Calculated properties

PBEsol on HSE06 geometries predicts that the model's only O atom bonded to two Hf in the amorphous HfO2 in a stack of amorphous HfO2 on amorphous SiO2 (model 2) (remark: atoms' shifts narrowly missed their lab check; one small model of the interface) has an initial-state O 1s chemical shift referenced to the mean peak position inside the amorphous HfO2 layer of -0.44 eV.
r2SCAN gives an O atom (bonded to 3 In and 1 Ga; 2.89 Å from the defect) at interstitial H (charge -1; as a hydroxyl; nearest metals Zn at 2.5 Å, Ga at 2.6 Å, Ga at 2.6 Å, Zn at 2.7 Å and In at 3.0 Å) in amorphous InGaZnO4 (remark: not checked against measurements; a learned potential made the glass; it may ionize in a larger cell; metals trap two of the electrons, and in HSE06 such forms are almost never as stable as charge +1; includes a lasting rearrangement of the glass; without the cell's charged background, about 0.2 eV higher per unit of positive charge; with the core hole its sign may differ) an O 1s binding energy shift in the initial-state approximation, relative to the O mean in the pristine film of -0.14 eV and an initial-state chemical shift of the O 1s XPS binding energy from the same atom's defect-free value of 0.04 eV.
r2SCAN gives an O atom (bonded to 1 Ga and 3 Zn; 3.67 Å from the defect) at an O vacancy (charge 0; the missing O was bonded to 1 Ga and 3 Zn; nearest metals Zn at 2.1 Å, Zn at 2.1 Å, Zn at 2.5 Å, Ga at 2.6 Å and Ga at 3.1 Å) in amorphous In-Ga-Zn-O (In:Ga:Zn = 1:3:6) (remark: not checked against measurements; a learned potential made the glass; with the core hole its sign may differ) an O 1s binding energy shift in the initial-state approximation, relative to the O mean in the pristine film of 0.37 eV and an initial-state chemical shift of the O 1s XPS binding energy from the same atom's defect-free value of 0.12 eV.
r2SCAN gives an O atom (bonded to 3 In and 1 Ga; to 2 In and 1 Ga without the defect; 3.99 Å from the defect) at interstitial H (charge -1; as H on metal; nearest metals In at 1.8 Å, In at 1.9 Å, Ga at 2.8 Å, Ga at 3.2 Å and In at 3.5 Å) in amorphous In-Ga mixed oxide with a molar In-to-Ga ratio of 3:1 (remark: not checked against measurements; a learned potential made the glass; usually not the lowest form at this charge; without the cell's charged background, about 0.2 eV higher per unit of positive charge; with the core hole its sign may differ) an O 1s binding energy shift in the initial-state approximation, relative to the O mean in the pristine film of -0.36 eV and an initial-state chemical shift of the O 1s XPS binding energy from the same atom's defect-free value of 0.02 eV.
r2SCAN gives an O atom (bonded to 3 Ga; 3.80 Å from the defect) at an O vacancy holding one H (charge -1; as H on metal; the missing O was bonded to 3 Ga; nearest metals Ga at 2.1 Å, Ga at 2.2 Å, Ga at 2.3 Å, Ga at 3.1 Å and Ga at 3.7 Å) in amorphous In-Ga mixed oxide with a molar In-to-Ga ratio of 1:5 (remark: not checked against measurements; a learned potential made the glass; metals trap two of the electrons, and in HSE06 such forms are almost never as stable as charge +1; includes a lasting rearrangement of the glass; without the cell's charged background, about 0.2 eV higher per unit of positive charge; with the core hole its sign may differ) an O 1s binding energy shift in the initial-state approximation, relative to the O mean in the pristine film of 0.07 eV and an initial-state chemical shift of the O 1s XPS binding energy from the same atom's defect-free value of 0.20 eV.
r2SCAN gives an O atom (bonded to 3 In; 2.77 Å from the defect) at an O vacancy holding one H (charge +1; as H on metal; the missing O was bonded to 1 Ga and 2 Zn; nearest metals Ga at 1.9 Å, Zn at 2.0 Å, Zn at 2.3 Å, In at 3.0 Å and Ga at 3.4 Å) in amorphous In-Ga-Zn-O (In:Ga:Zn = 5:1:3) (remark: not checked against measurements; a learned potential made the glass; without the cell's charged background, about 0.2 eV higher per unit of positive charge; with the core hole its sign may differ) an O 1s binding energy shift in the initial-state approximation, relative to the O mean in the pristine film of 0.05 eV and an initial-state chemical shift of the O 1s XPS binding energy from the same atom's defect-free value of 0.20 eV.
r2SCAN gives an O atom (bonded to 3 In; 3.87 Å from the defect) at an O vacancy holding two H (charge 0; as two H on metals; the missing O was bonded to 4 In; nearest metals In at 2.1 Å, In at 2.2 Å, In at 2.7 Å, In at 3.0 Å and In at 3.5 Å) in amorphous In-Zn oxide (In:Zn = 2:1) (remark: not checked against measurements; a learned potential made the glass; the structure isn't a minimum in HSE06; with the core hole its sign may differ) an O 1s binding energy shift in the initial-state approximation, relative to the O mean in the pristine film of -0.34 eV and an initial-state chemical shift of the O 1s XPS binding energy from the same atom's defect-free value of 0.13 eV.
r2SCAN gives an O atom (bonded to 2 Ga and 2 Zn; 2.47 Å from the defect) at interstitial H (charge +1; as a hydroxyl; nearest metals Ga at 2.3 Å, Zn at 2.5 Å, In at 2.5 Å, Ga at 2.6 Å and Zn at 2.9 Å) in amorphous In-Ga-Zn oxide (In:Ga:Zn = 2:1:2) (remark: not checked against measurements; a learned potential made the glass; without the cell's charged background, about 0.2 eV higher per unit of positive charge; with the core hole its sign may differ) an O 1s binding energy shift in the initial-state approximation, relative to the O mean in the pristine film of 0.17 eV and an initial-state chemical shift of the O 1s XPS binding energy from the same atom's defect-free value of 0.01 eV.